Crystal  Symmetry  Theory  Result
Al1 Cs2 Fe1 Se4  C2  r2SCAN+rVV10 shifted to the HSE06 gap  long-wavelength limit of the optical refractive index n_∞ 2.12; electronic dielectric constant 4.49; index of refraction at 589 nm 2.29; long-wavelength birefringence 0.173; birefringence at a wavelength of 589 nm 0.272; direct absorption onset at α = 1 μm⁻¹ 2.54 eV
Ni2Mn3V(PO4)6  P1  r2SCAN+U shifted to the HSE06 gap  long-wavelength limit of the optical refractive index n_∞ 1.94; electronic dielectric constant 3.78; index of refraction at 589 nm 2.12; long-wavelength birefringence 0.067; birefringence at a wavelength of 589 nm 0.233; direct absorption onset at α = 1 μm⁻¹ 2.39 eV
C₁₃H₁₂Br₂N₂OZn  P1̄  r2SCAN+rVV10 shifted to the HSE06 gap  long-wavelength limit of the optical refractive index n_∞ 1.83; electronic dielectric constant 3.34; index of refraction at 589 nm 1.90; long-wavelength birefringence 0.248; birefringence at a wavelength of 589 nm 0.326; Abbe number V_d 12
O4 Ta1 Ti1  I4₁md  r2SCAN+U shifted to the HSE06 gap  long-wavelength limit of the optical refractive index n_∞ 2.24; electronic dielectric constant 5.03; index of refraction at 589 nm 2.37; long-wavelength birefringence 0.141; birefringence at a wavelength of 589 nm 0.253; direct absorption onset at α = 1 μm⁻¹ 2.43 eV
Br6 K1 Rb1 Sn2  R3  r2SCAN+rVV10 shifted to the HSE06 gap  long-wavelength limit of the optical refractive index n_∞ 2.07; electronic dielectric constant 4.29; index of refraction at 589 nm 2.24; long-wavelength birefringence 0.074; birefringence at a wavelength of 589 nm 0.102; Abbe number V_d 6.6
Ca2InO3F  P4/nmm  r2SCAN shifted to the HSE06 gap  long-wavelength limit of the optical refractive index n_∞ 1.78; electronic dielectric constant 3.16; index of refraction at 589 nm 1.81; long-wavelength birefringence 0.018; birefringence at a wavelength of 589 nm 0.016; Abbe number V_d 36
F7 K1 Mn2 Rb2  I4/mmm  r2SCAN+U shifted to the HSE06 gap  long-wavelength limit of the optical refractive index n_∞ 1.47; electronic dielectric constant 2.17; index of refraction at 589 nm 1.48; long-wavelength birefringence 0.001; birefringence at a wavelength of 589 nm 0.001; Abbe number V_d 78
Al2 Ba3 Ce1 O8  P3̄m1  r2SCAN shifted to the HSE06 gap  long-wavelength limit of the optical refractive index n_∞ 1.88; electronic dielectric constant 3.53; index of refraction at 589 nm 1.92; long-wavelength birefringence 0.059; birefringence at a wavelength of 589 nm 0.064; Abbe number V_d 27
RbMgPuCl6  P-31c  r2SCAN+rVV10 shifted to the HSE06 gap  long-wavelength limit of the optical refractive index n_∞ 1.60; electronic dielectric constant 2.55; index of refraction at 589 nm 1.61; long-wavelength birefringence 0.028; birefringence at a wavelength of 589 nm 0.031; Abbe number V_d 55
InU3O10  P-1  r2SCAN+U shifted to the HSE06 gap  long-wavelength limit of the optical refractive index n_∞ 2.07; electronic dielectric constant 4.27; index of refraction at 589 nm 2.13; long-wavelength birefringence 0.086; birefringence at a wavelength of 589 nm 0.101; direct absorption onset at α = 1 μm⁻¹ 2.76 eV
Ca1 O7 Si2 U1  C2  r2SCAN+U shifted to the HSE06 gap  long-wavelength limit of the optical refractive index n_∞ 1.74; electronic dielectric constant 3.03; index of refraction at 589 nm 1.76; long-wavelength birefringence 0.042; birefringence at a wavelength of 589 nm 0.045; Abbe number V_d 48
BaPb3O4  P-62c  r2SCAN shifted to the HSE06 gap  long-wavelength limit of the optical refractive index n_∞ 2.27; electronic dielectric constant 5.15; index of refraction at 589 nm 2.40; long-wavelength birefringence 0.021; birefringence at a wavelength of 589 nm 0.019; Abbe number V_d 12
Ba2 N4 Os1  P2₁/m  r2SCAN shifted to the HSE06 gap  long-wavelength limit of the optical refractive index n_∞ 2.32; electronic dielectric constant 5.36; index of refraction at 589 nm 2.45; long-wavelength birefringence 0.046; birefringence at a wavelength of 589 nm 0.062; Abbe number V_d 11
N2 O3 Zr3  Cm  r2SCAN shifted to the HSE06 gap  long-wavelength limit of the optical refractive index n_∞ 2.26; electronic dielectric constant 5.09; index of refraction at 589 nm 2.33; long-wavelength birefringence 0.166; birefringence at a wavelength of 589 nm 0.206; Abbe number V_d 22
K2Ca3F8  C2/m  r2SCAN shifted to the HSE06 gap  long-wavelength limit of the optical refractive index n_∞ 1.37; electronic dielectric constant 1.87; index of refraction at 589 nm 1.37; long-wavelength birefringence 0.016; birefringence at a wavelength of 589 nm 0.016; Abbe number V_d 97
BiKrF7  P21/c  r2SCAN+rVV10 shifted to the HSE06 gap  long-wavelength limit of the optical refractive index n_∞ 1.64; electronic dielectric constant 2.68; index of refraction at 589 nm 1.67; long-wavelength birefringence 0.262; birefringence at a wavelength of 589 nm 0.288; Abbe number V_d 28